First-principles data

Compound, Space group, System, Functional, Result
monoclinic zirconia, P21/c, "selenium substituting for oxygen, charge 0, on the O site with 3 Zr at 2.05 to 2.16 Å, atom: Zr with 6 O at 2.05 to 2.36 Å and 1 Se at 2.48 Å, 2.5 Å from the defect", r²SCAN, ground-state partial charge on zirconium from Bader analysis 2.52 e; Bader charge difference Δq of Zr (defective minus pristine crystal) -0.14 e
ordered Hf0.5Zr0.5O2, Pc, "interstitial nitrogen atom, polar orthorhombic phase, Hf and Zr in alternate (001) planes, charge +3", r²SCAN, Bader atomic charge at a single Zr site (distance to defect centre: 3.1 Å) 2.66 e; Bader atomic charge at a single O site (distance to defect centre: 3.3 Å) -1.31 e; mean Bader charge per atom for 2 O atoms lying 3.4 Å from the defect center -1.33 e; Bader atomic charge at a single Zr site (distance to defect centre: 3.4 Å) 2.68 e; Bader atomic charge at a single Hf site (distance to defect centre: 3.4 Å) 2.67 e; Bader atomic charge at a single O site (distance to defect centre: 3.7 Å) -1.32 e